Computed values

Within r2SCAN+rVV10, CsNbOBr4 [C2] is found to have a hole effective mass at 9° from [101] of 2.1 m_e, a m_h* along b of 4.3 m_e and a hole effective mass at 17° from [10−1] of 5.1 m_e.
Within r2SCAN+rVV10, KSbSeS [P-1] is found to have a hole effective mass at 15° from the a axis of 0.60 m_e, an effective hole mass along a direction 18 degrees from the crystallographic b axis of 1.3 m_e and a m_h* (19° from c*) of 2.2 m_e.
BaLaAgTe2Se [Cmcm] was studied in r2SCAN+rVV10, where its m_h* (∥ a) equals 0.59 m_e, its m_h* along b equals 0.68 m_e and its m_h* along c equals 1.4 m_e.
Within r2SCAN+rVV10, C7H7BrO2 [P21] is found to have a m_h* (∥ a) of 4.3 m_e and a m_h* along b of 15 m_e.
ordered Ba0.5Sr0.5F2 [I41/amd] was studied in r2SCAN, where its in-plane (ab) hole effective mass equals 3.7 m_e.
GaSb3Se6 [Cmc21] was studied in r2SCAN+rVV10, where its m_h* along c equals 0.53 m_e, its m_h* (∥ a) equals 2.2 m_e and its m_h* along b equals 3.6 m_e.
ordered Cs1.5Na0.5BeF4 [P-3m1] was studied in r2SCAN, where its in-plane (ab) hole effective mass equals 18 m_e and its m_h* along c equals 5.5 m_e.
C16H18ClN3O [P-1] was studied in r2SCAN+rVV10, where its hole effective mass at 2° from the a axis equals 1.6 m_e and its effective hole mass along a direction 2 degrees from the crystallographic b axis equals 15 m_e.
Within r2SCAN, strontium zinc niobate [P-3m1] is found to have an in-plane (ab) hole effective mass of 0.97 m_e and a m_h* along c of 1.1 m_e.
Within r2SCAN+rVV10, LiGeVTe3 [P21/m] is found to have a m_h* along b of 0.89 m_e, a m_h* (2° from c*) of 1.9 m_e and a hole effective mass at 2° from the a axis of 3.5 m_e.
Cs3Sr2SnBr9 [P-3m1] was studied in r2SCAN+rVV10, where its in-plane (ab) hole effective mass equals 4.0 m_e and its m_h* along c equals 15 m_e.
K4HfSe4 [P42/nmc] was studied in r2SCAN+rVV10, where its in-plane (ab) hole effective mass equals 2.6 m_e and its m_h* along c equals 5.7 m_e.
Within r2SCAN+rVV10, FrAtCl2 [R-3m] is found to have an in-plane (ab) hole effective mass of 2.2 m_e and a m_h* along c of 0.91 m_e.
C6H6AgN3O4 [P21/c] was studied in r2SCAN+rVV10, where its m_h* along c equals 2.8 m_e and its m_h* along b equals 4.8 m_e.
Within r2SCAN+rVV10, SrGa4Te7 [Pmn21] is found to have a m_h* along b of 0.36 m_e, a m_h* along c of 2.3 m_e and a m_h* (∥ a) of 2.4 m_e.
MnFeTi2O6 [P1] was studied in r2SCAN+U, where its effective hole mass along a direction tilted 9° from the normal to the b–c plane equals 17 m_e.
Within r2SCAN, HoYO2Te [P21/m] is found to have a m_h* along b of 0.21 m_e, a hole effective mass at 5° from the c axis of 2.0 m_e and an effective hole mass along a direction tilted 5° from the normal to the b–c plane of 12 m_e.
Within r2SCAN+rVV10, Cs3Pb2PaTe6 [C2/m] is found to have a hole effective mass at 3° from the a axis of 0.64 m_e, a m_h* along b of 0.78 m_e and a m_h* (3° from c*) of 9.3 m_e.
lead barysilite (Pb3Si2O7) was studied in r2SCAN, where its in-plane (ab) hole effective mass equals 1.5 m_e and its m_h* along c equals 4.8 m_e.
Within r2SCAN, SrCaSmBiO6 [P-1] is found to have a [1−11] hole mass of 1.7 m_e, a [1−1−1] hole mass of 2.4 m_e and a hole effective mass at 3° from [110] of 23 m_e.
Within r2SCAN+rVV10, RbBBr4 [Pmn21] is found to have a m_h* along b of 1.9 m_e, a m_h* (∥ a) of 3.6 m_e and a m_h* along c of 11 m_e.
Ag9AlS6 [P1] was studied in r2SCAN, where its hole effective mass at 17° from [1−11] equals 1.2 m_e, its hole effective mass at 3° from [110] equals 1.5 m_e and its hole effective mass at 27° from [011] equals 2.2 m_e.
Ca3SnCl8 [R-3m] was studied in r2SCAN+rVV10, where its in-plane (ab) hole effective mass equals 1.7 m_e and its m_h* along c equals 3.6 m_e.
Within r2SCAN+U, LiUCl4 [I41/a] is found to have an in-plane (ab) hole effective mass of 32 m_e and a m_h* along c of 22 m_e.
Na2Ni2B12O21 [C2/c] was studied in r2SCAN+U, where its m_h* along b equals 12 m_e and its hole effective mass at 9° from the c axis equals 45 m_e.
Within r2SCAN, TlTa3O6(SeO3)2 [P-3m1] is found to have an in-plane (ab) hole effective mass of 2.0 m_e.
CsCu2I3 [Cmcm] was studied in r2SCAN+rVV10, where its m_h* (∥ a) equals 1.1 m_e, its m_h* along c equals 1.6 m_e and its m_h* along b equals 1.8 m_e.
Li2TeCl6 [P-31m] was studied in r2SCAN+rVV10, where its in-plane (ab) hole effective mass equals 2.4 m_e and its m_h* along c equals 1.2 m_e.
Within r2SCAN+U, K2NaFeO3 [Cmme] is found to have a m_h* along b of 11 m_e, a m_h* (∥ a) of 14 m_e and a m_h* along c of 32 m_e.
Within r2SCAN+rVV10, Mg2In2S5 [R3m] is found to have an in-plane (ab) hole effective mass of 1.8 m_e and a m_h* along c of 10 m_e.
Within r2SCAN, NaAlTi3O8 [Cm] is found to have a m_h* (19° from c*) of 2.6 m_e, a m_h* along b of 4.2 m_e and a hole effective mass at 19° from the a axis of 7.9 m_e.
Within r2SCAN+U, Sr2VMoO6 [Cmme] is found to have a m_h* (∥ a) of 1.1 m_e, a m_h* along c of 5.1 m_e and a m_h* along b of 17 m_e.